DFT results

We ran HSE on TlRa2PaO6 (space group C2/m) and found that its computed E_gap is 4.0 eV.
When Li2LuPd (space group F-43m) is calculated with r²SCAN, the ρ_calc is 6.77 g/cc, the E_hull (compound itself excluded from the hull) is 153 meV per atom, the atomization energy per atom is 3.22 eV atom⁻¹ and the DOS(EF) is 0.45 per eV per atom.
When Co5O4(PO4) (space group I-4m2) is calculated with r²SCAN, the E_form is -1.4 eV atom⁻¹.
When K2TcCl6 (space group Fm-3m) is calculated with HSE, the computed direct band gap is 3.26 eV.
When AgRuF4 (space group P21/c) is calculated with r2SCAN+rVV10 (remark: the magnetic order is undecided), the largest local moment is 0.61 Bohr magnetons, the volume magnetization μ0M is 0.15 T and the min(E_non-FM) − EFM is 0.0 meV per magnetic atom.
We ran r²SCAN on Ruddlesden-Popper Sr2ZrO4 and found that its E_form is -3.4 eV atom⁻¹.
We ran r²SCAN on K3HS2O8 (space group C2/c) and found that its net magnetization is 0.0 μB per atom.
We ran r2SCAN+rVV10 on CaCl2-type CaBr2 (space group Pnnm) and found that its ρ_calc is 3.45 g/cc, its E_hull (compound itself excluded from the hull) is 5 meV per atom and its atomization energy per atom is 4.02 eV atom⁻¹. In the lab, it shows a density of 3.353 g/cm³ (orthorhombic, 298 K) and a cohesive energy of 259.9 kcal/mol.
We ran r²SCAN on monoclinic ZnWO4 and found that its ρ_calc is 7.91 g/cc, its E_hull (compound itself excluded from the hull) is -54 meV per atom and its atomization energy per atom is 5.61 eV atom⁻¹. In experiments on ZnWO4 (P2/c), the density is 7.872 g/cm³ (sanmartinite, X-ray density).
We ran r²SCAN on CsLiO (space group I4/mmm) and found that its E_form is -1.4 eV atom⁻¹.
When Zr2Bi (space group I4/mmm) is calculated with GGA-PBE, the E_form is -0.3 eV atom⁻¹.
We ran HSE on Rb2LiFeF6 (space group P4/mmm) and found that its computed direct band gap is 3.58 eV and its ρ_calc is 3.81 g/cc.
When Li4LaAl8 (space group I4/mmm) is calculated with GGA-PBE, the E_form is -0.2 eV atom⁻¹.
When AsF5 (space group I4/m) is calculated with r2SCAN+rVV10, the ρ_calc is 3.87 g/cc, the E_hull (compound itself excluded from the hull) is 25 meV per atom and the atomization energy per atom is 3.47 eV atom⁻¹.
We ran HSE on Hf11Ge5O32 (space group P2) and found that its computed direct band gap is 5.75 eV, its computed Eg^SOC is 5.66 eV, its ρ_calc is 8.84 g/cc and its E_hull (compound itself excluded from the hull) is 58 meV per atom.
We ran r2SCAN+U on CuIn2TiO6 (space group P1) and found that its ρ_calc is 6.33 g/cc and its E_hull (compound itself excluded from the hull) is 85 meV per atom.
When PrAlSi2 (space group P-3m1) is calculated with r²SCAN, the mean atomic volume is 21 Å^3/atom.
We ran r2SCAN linear response on Ba2Ru2O7 (space group C2) (transition: Néel) and found that its paramagnetic Curie temperature θp from linear-response theory is -615 K, its width of the magnon spectrum calculated by linear response is 140 meV and its spin-wave velocity (linear response) is 48.7 km s⁻¹.
When AgMgN (space group Fddd) is calculated with r2SCAN+rVV10, the ρ_calc is 6.15 g/cc, the E_hull (compound itself excluded from the hull) is 300 meV per atom and the atomization energy per atom is 3.50 eV atom⁻¹.
When NaMn4O8 (space group P4_2/m) is calculated with HSE, the computed direct band gap is 2.55 eV and the ρ_calc is 4.45 g/cc.
We ran r²SCAN on K2Cd2MnS4 (space group C2/c) and found that its largest local moment is 4.02 Bohr magnetons, its volume magnetization μ0M is 0.00 T and its min(E_non-FM) − EFM is -214.1 meV per magnetic atom.
We ran GGA-PBE on MnHf2O5 (space group Cmcm) and found that its largest local moment is 3.98 Bohr magnetons, its volume magnetization μ0M is 0.00 T and its min(E_non-FM) − EFM is -20 meV per magnetic atom.
We ran r²SCAN on VW2Mo (space group Fm-3m) and found that its net magnetization is 0.0 μB per atom.
We ran GGA-PBE on Hf2Nb2O9 (space group R-3m) and found that its ρ_calc is 3.56 g/cc, its E_hull (compound itself excluded from the hull) is 81 meV per atom and its atomization energy per atom is 7.18 eV atom⁻¹.